Simulation summary

* Pa3Rb5Te8 (space group R-3m): r2SCAN+rVV10 ⟨q_Bader⟩(Rb) 0.77 e, ⟨q_Bader⟩(Pa) 1.89 e, ⟨q_Bader⟩(Te) -1.19 e
* AgPt6W (space group P4/mmm): r²SCAN ⟨q_Bader⟩(W) 1.49 e, ⟨q_Bader⟩(Pt) -0.29 e, ⟨q_Bader⟩(Ag) 0.27 e
* Ti3Cs4S14 (space group C2/c): r2SCAN+rVV10 ⟨q_Bader⟩(Cs) 0.83 e, ⟨q_Bader⟩(Ti) 1.79 e, ⟨q_Bader⟩(S) -0.62 e
* C24H30Cl4N4O2 (space group P-1): r2SCAN+rVV10 ⟨q_Bader⟩(C) 0.12 e, ⟨q_Bader⟩(H) 0.26 e, ⟨q_Bader⟩(O) -1.26 e, ⟨q_Bader⟩(N) -1.27 e, ⟨q_Bader⟩(Cl) -0.76 e
* MnBa2S3 (space group Cmcm): r2SCAN+rVV10 ⟨q_Bader⟩(Ba) 1.47 e, ⟨q_Bader⟩(Mn) 1.09 e, ⟨q_Bader⟩(S) -1.34 e
* Hf2GeP (space group P63/mmc): r²SCAN ⟨q_Bader⟩(Hf) 1.67 e, ⟨q_Bader⟩(Ge) -1.50 e, ⟨q_Bader⟩(P) -1.84 e
* Sc11Al2Ge8 (space group I4/mmm): r²SCAN ⟨q_Bader⟩(Sc) 1.48 e, ⟨q_Bader⟩(Al) -0.44 e, ⟨q_Bader⟩(Ge) -1.93 e
* RhNiNb (space group Amm2): r²SCAN ⟨q_Bader⟩(Nb) 1.29 e, ⟨q_Bader⟩(Ni) -0.42 e, ⟨q_Bader⟩(Rh) -0.87 e
* C6H12N2O8S3Zn (space group P21): r2SCAN+rVV10 ⟨q_Bader⟩(N) -0.78 e, ⟨q_Bader⟩(H) 0.46 e, ⟨q_Bader⟩(Zn) 1.44 e, ⟨q_Bader⟩(C) 0.63 e, ⟨q_Bader⟩(O) -1.26 e, ⟨q_Bader⟩(S) 0.28 e
* RhNiCo4 (space group P-1): r²SCAN ⟨q_Bader⟩(Co) 0.13 e, ⟨q_Bader⟩(Ni) -0.05 e, ⟨q_Bader⟩(Rh) -0.46 e
* BaSrFe2O6 (space group P4/mmm): r2SCAN+U ⟨q_Bader⟩(Ba) 1.58 e, ⟨q_Bader⟩(Sr) 1.64 e, ⟨q_Bader⟩(Fe) 1.95 e, ⟨q_Bader⟩(O) -1.19 e
* SnBrCl (space group Pnma): r2SCAN+rVV10 ⟨q_Bader⟩(Sn) 1.27 e, ⟨q_Bader⟩(Br) -0.59 e, ⟨q_Bader⟩(Cl) -0.68 e
* Sr2Zn2Bi3 (space group C2/m): r2SCAN+rVV10 ⟨q_Bader⟩(Sr) 1.38 e, ⟨q_Bader⟩(Zn) 0.20 e, ⟨q_Bader⟩(Bi) -1.05 e
* Cu4Li3F12 (space group Im-3): r²SCAN ⟨q_Bader⟩(Li) 0.93 e, ⟨q_Bader⟩(Cu) 1.53 e, ⟨q_Bader⟩(F) -0.74 e
* Ru2Ta (space group Cmmm): r²SCAN ⟨q_Bader⟩(Ta) 1.29 e, ⟨q_Bader⟩(Ru) -0.65 e
* Zr2Te3 (space group C2/m): r2SCAN+rVV10 ⟨q_Bader⟩(Zr) 1.55 e, ⟨q_Bader⟩(Te) -1.04 e
* BaPdAg2Ga4 (space group R-3m): r²SCAN ⟨q_Bader⟩(Ba) 1.23 e, ⟨q_Bader⟩(Pd) -0.63 e, ⟨q_Bader⟩(Ag) -0.45 e, ⟨q_Bader⟩(Ga) 0.07 e
* C20H40Ag2N2O6S8 (space group P-1): r2SCAN+rVV10 ⟨q_Bader⟩(Ag) 0.44 e, ⟨q_Bader⟩(C) -0.07 e, ⟨q_Bader⟩(O) -0.59 e, ⟨q_Bader⟩(N) 0.86 e, ⟨q_Bader⟩(H) 0.06 e, ⟨q_Bader⟩(S) -0.03 e
* PdRb2Cl2F4 (space group I4/mmm): r²SCAN ⟨q_Bader⟩(Rb) 0.91 e, ⟨q_Bader⟩(Pd) 1.58 e, ⟨q_Bader⟩(Cl) -0.43 e, ⟨q_Bader⟩(F) -0.63 e
* Au3NiBa8 (space group C222): r²SCAN ⟨q_Bader⟩(Ba) 0.83 e, ⟨q_Bader⟩(Ni) -1.62 e, ⟨q_Bader⟩(Au) -1.66 e
* MnOF2 (space group C2/m): r2SCAN+U+rVV10 ⟨q_Bader⟩(Mn) 1.65 e, ⟨q_Bader⟩(O) 0.00 e, ⟨q_Bader⟩(F) -0.82 e
* aluminum antimonide: r2SCAN+rVV10 ⟨q_Bader⟩(Al) 1.81 e, ⟨q_Bader⟩(Sb) -1.81 e
* Al2Pu (space group Fd-3m): r²SCAN ⟨q_Bader⟩(Pu) 0.79 e, ⟨q_Bader⟩(Al) -0.39 e
* C24H26N4O14 (space group P-1): r2SCAN+rVV10 ⟨q_Bader⟩(C) 0.40 e, ⟨q_Bader⟩(H) 0.26 e, ⟨q_Bader⟩(O) -1.03 e, ⟨q_Bader⟩(N) -0.47 e